Calculated properties

When PdP2O6 [Pmna] is calculated with r2SCAN, the elastic constant (C11) is 158 GPa, the elastic constant (C12) is 43.7 GPa, the elastic constant (C13) is 22.2 GPa, the elastic constant (C22) is 70.0 GPa, the elastic constant (C23) is -12.0 GPa and the elastic constant (C33) is 66.2 GPa.

We ran r2SCAN+rVV10 on rhombohedral Cr3Mn3Te8 [#166] and found that its states at Fermi level with spin-orbit coupling is 0.20 per eV per atom.

When Tl2TiCl2F4 [C2/m] is calculated with r2SCAN, the calculated least direct gap is 2.95 eV and the calculated band gap with spin-orbit coupling is 2.87 eV.

We ran r2SCAN+rVV10 on monoclinic Bi3LaSe6 [#11] and found that its distance to the next valence band is 0.06 eV.